Calculated properties

* amorphous SiOCN with 11 at.% H (Si₄₀O₄₀N₁₈C₁₀H₁₄ model), one CO2 molecule, at one cell's bottleneck, in a ring of 11 Si, 1 C, 3 N and 7 O atoms, centred 2.17 Å from the nearest atom of the undisturbed glass, closest contact C to H 2.32 Å: r²SCAN+rVV10 (remark: not checked against measurements; the glass is a bond-switching model; for the intact gas, which may also react with the glass) permeation barrier (highest point on the lowest-barrier path through the glass, relative to the free gas) -0.05 eV, migration energy E_m (deepest site to the peak of the lowest-barrier path across the glass) 0.48 eV, permeation-barrier zero-point correction ΔE_ZPE 0.03 eV
* Si₂₇C₁₈O₄₅H₅₄ model of porous organosilicate glass (SiCOH) with two methyls for every three silicon atoms, one CO2 molecule, bottleneck geometry for a single cell: centre to nearest atom of the empty glass 2.25 Å, shortest guest–glass separation O···H 2.63 Å: r²SCAN on r²SCAN+rVV10 geometries (remark: not checked against measurements; the glass is a bond-switching model; the gas only turns or shifts at the saddle; the top is approximate, as no saddle converged) permeation barrier (highest point on the lowest-barrier path through the glass, relative to the free gas) -0.04 eV, migration energy E_m (deepest site to the peak of the lowest-barrier path across the glass) 0.19 eV
* fluorosilicate glass (SiOF) with 7% F (modelled as Si36F8O68), one HF molecule: r²SCAN on r²SCAN+rVV10 geometries (remark: not checked against measurements; the glass is a bond-switching model; in some cells the gas only turns or shifts at the saddle) median activation energy of permeability for 5 model cells (peak of the lowest-barrier path across the glass, gas-phase reference) 0.01 eV, median diffusion barrier over 5 cells (highest point on the lowest-barrier path through the glass, relative to the lowest-energy site) 0.35 eV
* hydrogenated amorphous silicon carbonitride (SiCN:H) with 39% H (modelled as Si36N22C28H54), one Kr atom, at one cell's bottleneck, centred 1.09 Å from the nearest atom of the undisturbed glass, closest contact Kr to H 2.51 Å: r²SCAN+rVV10 (remark: not checked against measurements; the glass is a bond-switching model) permeation barrier (highest point on the lowest-barrier path through the glass, relative to the free gas) 0.93 eV, migration energy E_m (deepest site to the peak of the lowest-barrier path across the glass) 1.06 eV, permeation-barrier zero-point correction ΔE_ZPE 0.02 eV